Simulation summary

crystal	system	theory	remark	relative energy (polar Pca2_1 phase = 0) [meV per formula unit]
HfO$_{2}$:La (6.25 cat%) in the monoclinic P21/c phase with compensating V_O on 1.56% of sites	stress-free, one quasi-random Hf30La2O63 cell	r²SCAN+rVV10	not checked against measurements	-16.8
antipolar Pbca HfO$_{2}$ co-doped with 12.5% La and 6.25% Ge on the cation sublattice and charge-compensated by 3.12% vacancies on the O sublattice	stress-free, one quasi-random Hf26La4Ge2O62 cell	HSE06 on r²SCAN+rVV10 geometries	not checked against measurements; the polar phase is strongly distorted	5.2
antipolar Pbca ZrO$_{2}$ co-doped with 6.25% Y and 6.25% Ga on the cation sublattice and charge-compensated by 3.12% vacancies on the O sublattice	stress-free, one quasi-random Zr28Y2Ga2O62 cell	DFT (PBEsol)	not checked against measurements	4.3
tetragonal (P42/nmc) ZrO$_{2}$ co-doped with Al on 6.25% and Gd on 6.25% of the cation sites, with compensating vacancies on 3.12% of the O sites	stress-free, one quasi-random Zr28Al2Gd2O62 cell	HSE06 on r²SCAN+rVV10 geometries	the same calculation in r2SCAN+rVV10 missed its lab check; a more distorted form of the stress-free polar phase is lower	-53.5
yttrium-doped tetragonal ZrO$_{2}$ (P42/nmc), 6.25% of cation sites, with O vacancies on 1.56% (compensating) plus 3.12% (uncompensated) of O sites	stress-free, one quasi-random Zr30Y2O61 cell	DFT (PBEsol)	the same calculation in r2SCAN+rVV10 missed its lab check	-13.9
tin-doped HfO$_{2}$, antipolar orthorhombic phase (Pbca), dopant concentration 6.25% of cation sites	stress-free, one quasi-random Hf30Sn2O64 cell	HSE06 on r²SCAN+rVV10 geometries	not checked against measurements	-11.1
ZrO$_{2}$:Sm (6.25 cat%) in the monoclinic P21/c phase with compensating V_O on 1.56% of sites	stress-free, one quasi-random Zr30Sm2O63 cell	r²SCAN+rVV10	not checked against measurements	-18.3
ZrO$_{2}$:Lu (12.5 cat%) in the monoclinic P21/c phase with compensating V_O on 3.12% of sites	stress-free, one quasi-random Zr28Lu4O62 cell	DFT-LDA	not checked against measurements	-24.0
monoclinic (P21/c) ZrO2 with Sc on 6.25% of the cation sites and F on 3.12% of the anion sites	stress-free, one quasi-random Zr30Sc2O62F2 cell	DFT-LDA	not checked against measurements	-38.1
antipolar o-ZrO$_{2}$ (Pbca) with 6.25% Dy cation substitution compensated by 1.56% vacancies on the O sublattice	stress-free, one quasi-random Zr30Dy2O63 cell	r2SCAN meta-GGA	not checked against measurements	-5.2
antipolar orthorhombic (Pbca) ZrO2 with Lu on 3.12% of the cation sites and Nb on 3.12% of the cation sites	stress-free, one quasi-random Zr30LuNbO64 cell	DFT (PBEsol)	not checked against measurements	-11.4
scandium-doped tetragonal Hf$_{0.5}$Zr$_{0.5}$O$_{2}$ (P42/nmc), 6.25% of cation sites, with O vacancies on 1.56% (compensating) plus 1.56% (uncompensated) of O sites	stress-free, one quasi-random Hf15Zr15Sc2O62 cell	DFT-LDA	the same calculation in r2SCAN+rVV10 missed its lab check	12.0
antipolar o-HfO$_{2}$ (Pbca) with 18.8% Dy cation substitution compensated by 4.69% vacancies on the O sublattice	stress-free, one quasi-random Hf26Dy6O61 cell	r²SCAN+rVV10	not checked against measurements; the polar phase is strongly distorted; a more distorted form of the stress-free antipolar phase is lower	2.8
tetragonal (P42/nmc) ZrO$_{2}$ doped with V on 12.5% of the cation sites and charge-compensating vacancies on 3.12% of the cation sites	stress-free, one quasi-random Zr27V4O64 cell	DFT-LDA	the same calculation in r2SCAN+rVV10 missed its lab check; the tetragonal cell is distorted, and is tetragonal only on average	-30.2
tetragonal (P42/nmc) HfO$_{2}$ co-doped with Al on 6.25% and Ti on 3.12% of the cation sites, with compensating vacancies on 1.56% of the O sites	stress-free, one quasi-random Hf29Al2TiO63 cell	DFT-LDA	the same calculation in r2SCAN+rVV10 missed its lab check; the tetragonal cell is distorted, and is tetragonal only on average	-2.9
monoclinic ZrO$_{2}$ of space group P21/c doped with Y (12.5% of cation sites) and Ce (6.25% of cation sites), compensated by vacancies on 3.12% of O sites	stress-free, one quasi-random Zr26Y4Ce2O62 cell	HSE06 on r²SCAN+rVV10 geometries	not checked against measurements; the polar phase is strongly distorted	-25.7
baddeleyite-type (P21/c) HfO$_{2}$ with Y substituting 6.25% of the cations, dopant-compensating vacancies on 1.56% of the O sites and additional uncompensated vacancies on 1.56% of the O sites	stress-free, one quasi-random Hf30Y2O62 cell	DFT (PBEsol)	not checked against measurements	-44.7
Hf$_{0.5}$Zr$_{0.5}$O$_{2}$ in the tetragonal P42/nmc structure with Mg replacing 9.38% of the cations, charge-balanced by vacancies on 4.69% of the O sites	stress-free, one quasi-random Zr15Hf14Mg3O61 cell	r²SCAN+rVV10	this method missed its lab check	-17.1
antipolar Pbca Hf$_{0.5}$Zr$_{0.5}$O$_{2}$ co-doped with 6.25% Y and 6.25% Ga on the cation sublattice and charge-compensated by 3.12% vacancies on the O sublattice	stress-free, one quasi-random Hf14Zr14Y2Ga2O62 cell	r²SCAN+rVV10	not checked against measurements	1.6
tetragonal (P42/nmc) Hf0.5Zr0.5O2 with Y on 6.25% of the cation sites, Ce on 3.12% of the cation sites and compensating vacancies on 1.56% of the O sites	stress-free, one quasi-random Zr15Hf14Y2CeO63 cell	r2SCAN meta-GGA	the same calculation in r2SCAN+rVV10 missed its lab check	19.0
tetragonal (P42/nmc) HfO2 with La on 12.5% of the cation sites and W on 6.25% of the cation sites	stress-free, one quasi-random Hf26La4W2O64 cell	HSE06 on r²SCAN+rVV10 geometries	the same calculation in r2SCAN+rVV10 missed its lab check; the tetragonal cell is distorted, and is tetragonal only on average	-23.9
tetragonal (P42/nmc) Hf$_{0.5}$Zr$_{0.5}$O$_{2}$ co-doped with Y on 6.25% and Ti on 3.12% of the cation sites, with compensating vacancies on 1.56% of the O sites	stress-free, one quasi-random Zr15Hf14Y2TiO63 cell	HSE06 on r²SCAN+rVV10 geometries	the same calculation in r2SCAN+rVV10 missed its lab check	9.6
t-phase (P42/nmc) Hf$_{0.25}$Zr$_{0.75}$O$_{2}$ with an uncompensated O-vacancy concentration of 3.12% of O sites	stress-free, one quasi-random Zr24Hf8O62 cell	r2SCAN meta-GGA	the same calculation in r2SCAN+rVV10 missed its lab check	34.5
tetragonal (P42/nmc) ZrO$_{2}$ co-doped with Gd on 6.25% and Ga on 6.25% of the cation sites, with compensating vacancies on 3.12% of the O sites	stress-free, one quasi-random Zr28Gd2Ga2O62 cell	r²SCAN+rVV10	this method missed its lab check	-35.1
ZrO$_{2}$ in the tetragonal P42/nmc structure with Yb replacing 12.5% of the cations, charge-balanced by vacancies on 3.12% of the O sites	stress-free, one quasi-random Zr28Yb4O62 cell	HSE06 on r²SCAN+rVV10 geometries	the same calculation in r2SCAN+rVV10 missed its lab check	-30.0
monoclinic (P21/c) ZrO2 with Y on 6.25% of the cation sites and F on 3.12% of the anion sites	stress-free, one quasi-random Zr30Y2O62F2 cell	DFT (PBEsol)	not checked against measurements	-44.7
monoclinic (P21/c) Hf0.5Zr0.5O2 with La on 3.12% of the cation sites, Al on 3.12% of the cation sites and compensating vacancies on 1.56% of the O sites	stress-free, one quasi-random Hf15Zr15LaAlO63 cell	r²SCAN+rVV10	not checked against measurements	-20.9
monoclinic (P21/c) ZrO$_{2}$ with Gd on 3.12% of cation sites and F on 1.56% of anion sites	stress-free, one quasi-random Zr31GdO63F cell	HSE06 on r²SCAN+rVV10 geometries	not checked against measurements	-57.8
Ge-doped monoclinic Hf$_{0.5}$Zr$_{0.5}$O$_{2}$ (P21/c) with 3.12% of cation sites substituted	stress-free, one quasi-random Zr16Hf15GeO64 cell	r2SCAN meta-GGA	not checked against measurements	-51.8
non-polar orthorhombic (Pbcn) HfO2 with Al on 12.5% of the cation sites and Ta on 12.5% of the cation sites	stress-free, one quasi-random Hf24Al4Ta4O64 cell	HSE06 on r²SCAN+rVV10 geometries	not checked against measurements	-57.4
HfO$_{2}$, tetragonal, S.G. P42/nmc, 18.8% of cation sites occupied by Ce	stress-free, one quasi-random Hf26Ce6O64 cell	HSE06 on r²SCAN+rVV10 geometries	the same calculation in r2SCAN+rVV10 missed its lab check; the tetragonal cell is distorted, and is tetragonal only on average	23.0
HfO$_{2}$, tetragonal, S.G. P42/nmc, 3.12% of cation sites occupied by Ce	stress-free, one quasi-random Hf31CeO64 cell	DFT (PBEsol)	the same calculation in r2SCAN+rVV10 missed its lab check	67.3